Calculated properties

1. diamond-cubic Ge (Fd-3m), vacancy of Ge next to a vacancy of Ge, at the measured lattice, charge -2, spin 1, about C2h symmetry, nucleus: Ge with 4 Ge at 2.45 to 2.46 Å, 6.71 Å from the atom with the most spin, mean of 2 alike: r2SCAN on HSE06 geometries (remark: the ground state is unsure; probably depends on the cell's size; the isotropic part lacks core polarization) isotropic component of the germanium-73 hyperfine tensor -5.88 MHz, ⁷³Ge axial hyperfine parameter b (defined by A∥ = a + 2b) -0.29 MHz
2. zinc-blende Si0.5Ge0.5, copper interstitial defect, an ordered alloy, charge 0, spin 1/2, about Td symmetry, nucleus: Ge with 4 Si at 2.40 to 2.41 Å, 4.86 Å from the atom with the most spin, mean of 4 alike: PBEsol on HSE06 geometries (remark: probably depends on the cell's size; the isotropic part lacks core polarization) isotropic component of the germanium-73 hyperfine tensor -29.4 MHz, ⁷³Ge axial hyperfine parameter b (defined by A∥ = a + 2b) -0.77 MHz
3. hexagonal GeO2, nitrogen replacing oxygen, charge 0, spin 1/2, about C1 symmetry, nucleus: Ge with 3 O at 1.74 to 1.75 Å and 1 N at 1.82 Å, 1.82 Å from the atom with the most spin, mean of 2 alike: PBEsol on HSE06 geometries (remark: the isotropic part lacks core polarization) isotropic component of the germanium-73 hyperfine tensor 22.0 MHz, ⁷³Ge axial hyperfine parameter b (defined by A∥ = a + 2b) -0.50 MHz